Computed values

When the etch step (*O)SiF3 + HF(g) + HF(g) → *OH + HF(g) + SiF4(g) (HF breaking the last Si-O back bond, with a second HF as the proton's relay; once the site has reacted with 1 HF) on hydroxylated α-quartz SiO₂(0001) surface with a geminal silanol density of 9.7 OH/nm² (1.44 nm^2 surface supercell) is calculated with RPBE//r²SCAN+rVV10 (remark: not checked against measurements), the ΔE_co-ads of the two molecules prior to reaction (negative means binding) is -0.34 eV.

When the etch step (*Ge)(*Si)(*SiH)Ge(OH) + H2O(g) + H2O(g) → (*Ge)(*SiH)Ge(OH)2 + *SiH + H2O(g) (H2O breaking the Ge-Si back bond, with a second H2O as the proton's relay) on Si₀.₅Ge₀.₅(100)-2×1 with one H saturating the dangling bond of each dimer atom (at the reacting Ge, whose initial neighbours O, Si, Si and Ge sit at 1.81, 2.40, 2.48 and 2.45 Å, with cleavage of the 2.40 Å bond, lateral cell area 1.22 nm²) is calculated with r²SCAN+rVV10 (remark: not checked against measurements; one random arrangement of the alloy), the pre-reaction coadsorption energy of the two molecules (negative values indicate binding) is -1.03 eV, the relative energy of the separated products (separated reactants = 0) is 0.25 eV, the ΔE_rxn from isolated reactants to adsorbed products (before desorption) is -0.25 eV and the desorption energy of the gas-phase product is 0.50 eV.

We ran rev-vdW-DF2//r²SCAN+rVV10 on the etch step (*N)2(*NH)SiCl + HF(g) + HF(g) → (*N)2SiClF + *NH2 + HF(g) (HF breaking the Si-N back bond (to *NH), with a second HF as the proton's relay) on β-Si₃N₄(0001) with 6.0 × 10¹⁴ Cl/cm² and 6.0 × 10¹⁴ NH/cm² (supercell cross-section 1.50 nm²) (remark: not checked against measurements) and found that its pre-reaction coadsorption energy of the two molecules (negative values indicate binding) is -0.49 eV.